Calculated properties

Q: What does r²SCAN give for La4AgAuSi4 in Cm, monoclinic?
A: The average distance from Ag to its 3 nearest neighbors is 2.578 Å and the average distance from Au to its 3 nearest neighbors is 2.558 Å.